formula & symmetry & system & functional & remark & E − E(P41212) [meV per atom] \\
\hline
CO2 & P42/mnm & - & PET-OMat-S (machine-learned potential) & - & 900.5 \\
low quartz (silica) & - & - & revPBE & - & 15.91 \\
SnF2 & P41212 & started as P212121 & DFT-LDA & doubtful: it includes the strain energy of another functional's geometry & 0.08 \\
germania (GeO$_{2}$) & I4$_{1}$/amd, No. 141 & - & SevenNet-l3i5 (machine-learned potential) & - & 70.97 \\